Calculated properties

## amorphous InGaZnO4, Zn atom (neighbours O at 1.94, 2.08 and 2.10 Å; H at 1.60 Å; nearest metal In at 2.88 Å; 1.6 Å from the defect) at interstitial H (charge -1; as H on metal; nearest metals Zn at 1.6 Å, In at 2.0 Å, Zn at 2.5 Å, Zn at 2.5 Å and Ga at 3.0 Å)
LAK on r²SCAN geometries results
remark: such values missed their lab check; a learned potential made the glass; usually not the lowest form at this charge; the sign means little, as η is near 1
⁶⁷Zn quadrupolar coupling constant C_Q: -35.9 MHz
quadrupole asymmetry parameter η: 0.98